Computed values

Crystal; Case; Functional; Remark; Result
α-cristobalite SiO2(101) with 4.9 single silanols per nm²; "reaction Ga-O-H* + GaMe3 → Ga-O-GaMe2* + CH4 (next cycle's ligand exchange; following O-H* + GaMe3 → O-GaMe2* + CH4 and then O-GaMe2* + H2O → O-GaMe(OH)* + CH4 and then O-GaMe(OH)* + H2O → O-Ga(OH)2* + CH4; the grafted Ga is bonded to one O and one OH of the surface), 1.63 nm² cell"; rev-vdW-DF2//r2SCAN+rVV10; "r2SCAN+rVV10 missed its lab check on barriers; a higher saddle may lie on the way; a lower path may exist; the starting surface has a lower form"; "forward barrier from the adsorbed state 0.93 eV; energy of the transition state with respect to the infinitely separated reactants 0.12 eV; reverse barrier from the adsorbed products 1.47 eV"
Ge(111), with one F on each top Ge atom; etch step (*Ge)3GeF + H2O(g) → (*Ge)3Ge(OH) + HF(g) (H2O replacing F), 1.25 nm² cell; ωB97M-V//r2SCAN+rVV10; r2SCAN+rVV10 missed its lab check on barriers; "activation energy Ea, referenced to the adsorbed state 0.72 eV; ETS relative to the separated reactants 0.14 eV; reverse barrier from the adsorbed products 0.46 eV; overall barrier height with desorption, max(Ej − Ei) for state j after state i 0.72 eV"
otherwise H-covered Si(001)-2×1 with rebonded SB steps; reaction GeCl4(g) → GeCl3* + Cl* (dissociative adsorption) at the two atoms of the upper terrace's last dimer (bare Si and bare Si), 4.73 nm² cell; HSE06-D3(BJ)//r2SCAN+rVV10; r2SCAN+rVV10 missed its lab check on barriers; "Ea (relative to the adsorbed state) 0.17 eV; TS energy vs. separated reactants -0.35 eV; barrier for the reverse reaction 3.03 eV; overall reaction barrier, maximum energy rise from any state to a subsequent state 0.17 eV"
(0001) surface of β-Si3N4 covered by 6.0 NH2 and 6.0 NH per nm²; reaction Co(CO)3(NO) → Co(CO)2(NO)* + CO (neutral ligand's displacement), 1.50 nm² supercell; rev-vdW-DF2//r2SCAN+rVV10; "not checked against measurements; a higher saddle may lie on the way"; "Ea (relative to the adsorbed state) 1.06 eV; TS energy vs. separated reactants 0.74 eV; reverse barrier from the adsorbed products 0.59 eV; overall kinetic barrier for reaction and desorption (largest cumulative climb between any state and a later one) 1.06 eV"
amorphous Al2O3 surface with an F coverage of 7.2 nm⁻²; ligand transfer F* + GeCl4 → Cl* + GeFCl3, which hands Cl to a top Al atom (originally bonded to 2 O and 2 F), 1.11 nm² supercell; HSE06-D3(BJ)//r2SCAN+rVV10; "r2SCAN+rVV10 missed its lab check on barriers; a lower path may exist; one patch of a glass that a learned potential made; the surface is metastable, as it has a lower form"; "activation energy Ea, referenced to the adsorbed state 0.91 eV; ETS relative to the separated reactants 0.19 eV; reverse barrier from the adsorbed products 0.33 eV; overall barrier height with desorption, max(Ej − Ei) for state j after state i 1.02 eV"